Computed values

## NbRu in P4/mmm
r2SCAN results
formation energy per atom: -0.21 eV/atom

## Cl6 Cs1 Ge1 Rb1 in F-43m
r2SCAN+rVV10 results
formation energy per atom: -1.72 eV/atom

## PdBi2 in Fm-3m
PBEsol results
formation energy per atom: -0.28 eV/atom

## Cs1 Rb3 S3 Te3 in P1
r2SCAN+rVV10 results
formation energy per atom: -0.96 eV/atom

## In1 Mg1 Se2 in P4/mmm
r2SCAN results
formation energy per atom: -0.95 eV/atom

## ZnGe5P2 in P-4m2
r2SCAN results
formation energy per atom: -0.11 eV/atom

## Hf1 Sb1 Te1 in Immm
r2SCAN results
formation energy per atom: -0.73 eV/atom

## Sc1 Se2 Tl1 in R-3m
HSE06 results
formation energy per atom: -1.42 eV/atom

## Hg3 S6 Ta1 W2 in Pmc2$_{1}$
r2SCAN+rVV10 results
formation energy per atom: -0.78 eV/atom

## beta-In$_{2}$Se$_{3}$
r2SCAN+rVV10 results
formation energy per atom: -0.66 eV/atom
observed: In2Se3 (phase not stated): formation enthalpy = -345.6 kJ/mol (298 K)

## Zr2(BO4)(PO4) in I-4m2
r2SCAN results
formation energy per atom: -3.11 eV/atom

## Ag2 Si1 Te3 in Cc
r2SCAN results
formation energy per atom: -0.10 eV/atom